First-principles data

Compound; Space group; Case; Method; Remark; Substitution energy [eV]
double perovskite Ba₂CaReO₆; Fm-3m, #225; Rb dopant on a Ba site (Rb_Ba), sublattice concentration 1/8; PET-OMat-S (machine-learned potential); -; 1.90
Zn2SnSiP4; I-4; Ge substituting for P, 1 in 16; DFT (PBEsol); -; 1.33
beta-PdCu; -; Rh dopant on a Cu site (Rh_Cu), sublattice concentration 1/16; DFT (r2SCAN); -; 1.13
β-TeO₃; -; Sn dopant on a Te site (Sn_Te), sublattice concentration 1/8; hybrid DFT (HSE06); -; 3.02
CsK2YbP2O8; P-3m1; Se substituting for O (site 1 of 2), 1 in 16; MACE-MPA-0 (machine-learned potential); -; 2.51
L12 Pt3Ag; Pm-3m; Ir substituting for Ag, 1 in 8; rev-vdW-DF2; doubtful: it includes the strain energy of another functional's geometry; 0.10
Ga₄Al₄As₇Sb; Cm, #8; Si dopant on an Al site (Si_Al) (site 4 of 4), sublattice concentration 1/8; r²SCAN+rVV10; doubtful; 2.01
B2 TiRu; Pm-3m; La substituting for Ti, 1 in 16; DFT (r2SCAN); doubtful: it includes the strain energy of another functional's geometry; 3.79
MnFeCo₂Ni₄; C2/m, #12; Re dopant on a Mn site (Re_Mn), sublattice concentration 1/4; BEEF-vdW; doubtful: it includes the strain energy of another functional's geometry; 0.48
SrCuNiP2; I-4m2; Zn substituting for Ni, 1 in 5; hybrid DFT (HSE06); -; 0.65
Mg₄La₂AuAg; Amm2, #38; Al dopant on a Mg site (Al_Mg) (next to 2 Ag, 1 Au, 5 La and 4 Mg), sublattice concentration 1/16; AM05; doubtful: it includes the strain energy of another functional's geometry; -0.15
RbAuZnS₂; C2/m, #12; As dopant on a S site (As_S), sublattice concentration 1/12; hybrid DFT (HSE06); doubtful: it includes the strain energy of another functional's geometry; 2.52